compound & case & functional & remark & areal density of contacts from the film's O to the electrode's Si [per nm²] & shortest length of contacts from the film's O to the electrode's Si [Å] & mean length of contacts from the film's O to the electrode's Si [Å] & areal density of contacts from the film's N to the electrode's Si [per nm²] & shortest length of contacts from the film's N to the electrode's Si [Å] & mean length of contacts from the film's N to the electrode's Si [Å] \\
\hline
polar orthorhombic Hf$_{0.5}$Zr$_{0.5}$O$_2$(001) thin film (space group Pca2_1) with silicon-terminated CoSi$_2$(001) top and bottom electrodes shorted together & 8 cation planes thick, ordered alloy, fluorite-type CoSi2 strained to fit the film, abrupt single-domain model, polarization counted from cubic fluorite, with 1/2 N added for each outermost cation at its top interface, polarized toward the top interface, at the interface that the polarization points toward & r²SCAN+rVV10 & not checked against measurements; the electrode is strained by up to 5.1%; the film reconstructed here & 7.6 & 1.68 & 1.68 & 3.8 & 1.76 & 1.76 \\